First-principles data

According to r2SCAN on r2SCAN+rVV10 geometries, an F atom (in F4Mo; bonded to Mo) of reacted MoF6 (split into F4Mo (on Al) and 2 × F (on Al)) on Al(111) (clean surface) (coverage 0.91 per nm²) (remark: other products may be lower) has a Bader charge of F (ground state) of -0.59 e, a Bader charge of F (with the core hole, counting its charge) of 0.01 e and an adsorbate's gain of Bader electrons with the core hole (which overstates the charge transfer) of 0.84. At the r2SCAN on r2SCAN+rVV10 geometries level, an F atom (bonded to S; F-S 1.66 Å) of intact adsorbed SF4 on amorphous HfO2 with 6.7 OH per nm² (coverage 0.84 per nm²) (remark: one small patch, and a learned potential made the glass) shows a Bader charge of F (ground state) of -0.66 e, a Bader charge of F (with the core hole, counting its charge) of 0.03 e and an adsorbate's gain of Bader electrons with the core hole (which overstates the charge transfer) of 0.23. According to r2SCAN on r2SCAN+rVV10 geometries, an F atom (bonded to Al of the surface; F-surface Al 1.64 Å) of the adsorbed product of the step WF5* → WF4* + F* (earlier: WF6 dissociates at its bond to F) on clean α-Al$_2$O$_3$(0001) (coverage 0.73 per nm²) (remark: the product may have lower forms) has a Bader charge of F (ground state) of -0.85 e, a Bader charge of F (with the core hole, counting its charge) of 0.02 e and an adsorbate's gain of Bader electrons with the core hole (which overstates the charge transfer) of 0.15.